First-principles data

Nb2Mn3Ir [P6_3/mmc] / DFT-r2SCAN / nearest neighbours (Mn–Mn) 2.43 Å / nearest neighbours (Mn–Ir) 2.54 Å / nearest neighbours (Nb–Mn) 2.93 Å
Sr2LaMoO6 [P2_1/c] / r2SCAN+U / nearest neighbours (Mo–O) 1.92 Å / nearest neighbours (La–O) 2.35 Å / nearest neighbours (Sr–O) 2.51 Å
ZrAlSb2 [Amm2] / DFT-r2SCAN / nearest neighbours (Al–Sb) 2.68 Å / nearest neighbours (Zr–Al) 2.94 Å
Ca2MnIr4P3 [P-4m2] / DFT-r2SCAN / nearest neighbours (Ir–P) 2.27 Å / nearest neighbours (Mn–Ir) 2.43 Å / nearest neighbours (Ca–Ir) 3.08 Å
C4S3Cl4 [P-1] / r2SCAN+rVV10 / nearest neighbours (C–C) 1.38 Å / nearest neighbours (C–Cl) 1.69 Å / nearest neighbours (C–S) 1.73 Å / nearest neighbours (S–Cl) 2.07 Å
Rb3Ac2USe6 [C2/m] / r2SCAN+rVV10 / nearest neighbours (U–Se) 3.00 Å / nearest neighbours (Ac–Se) 3.12 Å / nearest neighbours (Rb–Se) 3.45 Å
Pd5AgP [P4/mmm] / DFT-r2SCAN / nearest neighbours (Pd–P) 2.41 Å / nearest neighbours (Pd–Ag) 2.78 Å
Sc8PtCu2 [C2/m] / DFT-r2SCAN / nearest neighbours (Sc–Cu) 2.55 Å / nearest neighbours (Sc–Pt) 2.75 Å
Zr4NiGe [P4/mcc] / DFT-r2SCAN / nearest neighbours (Ge–Ge) 2.69 Å / nearest neighbours (Ni–Ni) 2.69 Å / nearest neighbours (Zr–Ni) 2.76 Å
VCu4ZnAl2 [P4/mmm] / DFT-r2SCAN / nearest neighbours (Cu–Al) 2.53 Å / nearest neighbours (Cu–Zn) 2.53 Å / nearest neighbours (V–Cu) 2.60 Å
Sr2AuIn7 [P-4m2] / DFT-r2SCAN / nearest neighbours (In–In) 2.80 Å / nearest neighbours (Au–In) 2.86 Å / nearest neighbours (Sr–In) 3.61 Å
Sc4IrAu2 [R-3m] / DFT-r2SCAN / nearest neighbours (Sc–Ir) 2.83 Å / nearest neighbours (Sc–Au) 2.84 Å
Mg2Ru2Ge [P4/mbm] / DFT-r2SCAN / nearest neighbours (Ru–Ge) 2.41 Å / nearest neighbours (Mg–Ru) 2.74 Å
La6In5Ga [Cmmm] / DFT-r2SCAN / nearest neighbours (La–Ga) 3.33 Å / nearest neighbours (La–In) 3.35 Å
C2H8I2N4S2 [C2/c] / r2SCAN+rVV10 / nearest neighbours (H–N) 1.01 Å / nearest neighbours (C–N) 1.32 Å / nearest neighbours (C–S) 1.73 Å / nearest neighbours (S–I) 2.64 Å / nearest neighbours (H–I) 2.83 Å
Rb4K2BiAs [P-6m2] / r2SCAN+rVV10 / nearest neighbours (K–As) 3.49 Å / nearest neighbours (K–Bi) 3.49 Å / nearest neighbours (Rb–Rb) 3.54 Å / nearest neighbours (Rb–As) 3.60 Å
Ca5Au [Pnma] / DFT-r2SCAN / nearest neighbours (Ca–Au) 2.96 Å
Y4ScIr5 [P4/mmm] / DFT-r2SCAN / nearest neighbours (Sc–Ir) 2.81 Å / nearest neighbours (Y–Ir) 2.94 Å
Mg3Pd6Al [P2_1/m] / DFT-r2SCAN / nearest neighbours (Pd–Al) 2.49 Å / nearest neighbours (Mg–Pd) 2.59 Å / nearest neighbours (Pd–Pd) 2.72 Å
Ba3Ag2In9 [Immm] / DFT-r2SCAN / nearest neighbours (Ag–In) 2.91 Å / nearest neighbours (In–In) 2.96 Å / nearest neighbours (Ba–Ag) 3.55 Å / nearest neighbours (Ba–In) 3.55 Å
LaPdAg [P-62m] / DFT-r2SCAN / nearest neighbours (Pd–Ag) 2.78 Å / nearest neighbours (La–Pd) 3.05 Å
Zr6CrRu5 [Immm] / DFT-r2SCAN / nearest neighbours (Zr–Ru) 2.82 Å / nearest neighbours (Zr–Cr) 2.84 Å
inverse perovskite rubidium auride oxide / r2SCAN+rVV10 / nearest neighbours (Rb–O) 2.73 Å / nearest neighbours (Rb–Au) 3.85 Å
C6H18N4O7S2 [P-1] / r2SCAN+rVV10 / nearest neighbours (C–H) 1.08 Å / nearest neighbours (O–N) 1.25 Å / nearest neighbours (O–S) 1.43 Å / nearest neighbours (C–N) 1.49 Å / nearest neighbours (N–S) 1.57 Å
TiRh2Al3 [P4/mmm] / DFT-r2SCAN / nearest neighbours (Rh–Al) 2.57 Å / nearest neighbours (Ti–Al) 2.82 Å
Cs2Pd(SO4)2 [P-1] / DFT-r2SCAN / nearest neighbours (S–O) 1.45 Å / nearest neighbours (Pd–O) 2.02 Å / nearest neighbours (Cs–O) 3.02 Å
LaNiSn [P-62m] / DFT-r2SCAN / nearest neighbours (Ni–Sn) 2.75 Å / nearest neighbours (La–Ni) 3.05 Å
YZrFe10 [Pmmm] / DFT-r2SCAN / nearest neighbours (Fe–Fe) 2.43 Å / nearest neighbours (Zr–Fe) 2.83 Å / nearest neighbours (Y–Fe) 2.93 Å
Tl3Sr2BiO8 [R3m] / DFT-r2SCAN / nearest neighbours (Bi–O) 2.14 Å / nearest neighbours (Tl–O) 2.24 Å / nearest neighbours (Sr–O) 2.35 Å
Pb2CuPuS5 [Cmc2_1] / DFT-r2SCAN / nearest neighbours (Cu–S) 2.27 Å / nearest neighbours (Pu–S) 2.66 Å / nearest neighbours (Pb–S) 2.91 Å
K2Mg2O3 [P2_1/c] / DFT-r2SCAN / nearest neighbours (Mg–O) 1.95 Å / nearest neighbours (K–O) 2.60 Å
K2Ag2Br5 [P4/mmm] / r2SCAN+rVV10 / nearest neighbours (Ag–Br) 2.64 Å / nearest neighbours (K–Br) 3.32 Å